Compound	Symmetry	Functional	Shear modulus [GPa]	Young's modulus [GPa]	Poisson ratio	Density [g/cm³]	Hydrostatic bulk modulus [GPa]	Universal anisotropy index
La3Zn8In3	Immm, no. 71	r²SCAN	37.6	95.1	0.27	7.15	67.3	0.69